Simulation summary

ordered TaAs0.5P0.5 (Amm2) by PBEsol => mean distance from P to its 6 nearest neighbours 2.531 Å